Computed values

crystal	space group	case	theory	remark	result
Zr4ZnMgO10	Amm2	-	rigid-ion Morse (force field)	-	mean atomic volume 13.8 A^3/atom
CdAgCa4Li2	R-3m	-	PBE+D3	-	calculated bandgap 0.00 eV
LiNiAl2	Fm-3m	on the lattice of LiIrAl2	PBE	-	density of states within about 0.2 eV of the Fermi energy 0.269 states/eV per atom; mean Fermi speed 9.018 10⁵ m/s; maximum local spin moment 0.000 Bohr magnetons
Sn2GeSi	P-4m2	-	PET-MAD-S 1.6 (machine-learned potential)	-	polycrystalline shear modulus in the Voigt-Reuss-Hill approximation 24.28 GPa; VRH Young's modulus 63.35 GPa; elastic stiffness c11 90.75 GPa; elastic stiffness c12 28.48 GPa; elastic stiffness c13 43.29 GPa; elastic stiffness c33 75.24 GPa
CrNbN2	P4/mmm	-	MACE-MPA-0 (machine-learned potential)	without LO-TO splitting	highest phonon wavenumber at q = 0 (without LO–TO splitting) 445 cm^-1
NbTi3C4	Pmmm	+1.2% biaxial strain in the (001) plane	PET-OMAD-S (machine-learned potential)	-	strain-induced change in total energy 4.501 meV per atom; average of the two in-plane principal stresses (tension taken as positive) 5.745 GPa
NbTaNa2O6	R3	-3% isotropic strain within the (0001) plane	PBE	-	strain-induced change in total energy 17.40 meV per atom; average of the two in-plane principal stresses (tension taken as positive) -7.848 GPa
Al2PSb	R3m	+1% isotropic strain within the (0001) plane	GW (G0W0@PBE)	-	calculated bandgap 1.08 eV
Sn3GeSi2N8	C2	-	HSE06@PBE	-	calculated direct gap E_g,dir 2.259 eV
GeSi2N4	P21/m	-1% uniaxial strain along [010]	PBEsol	-	lattice constant a 7.758 Å; cell length b 2.935 Å; unit-cell parameter c 7.789 Å; density ρ 3.983 g cm⁻³; average nearest-neighbor distance 1.747 Å; shortest Ge–neighbor distance in the first coordination shell 1.810 Å
AgLi7O4	R-3m	-	PBEsol	-	electron band mass 0.95 m_e
CdLi2Ge	Fm-3m	-	PBE	-	mean atomic volume 16.6 A^3/atom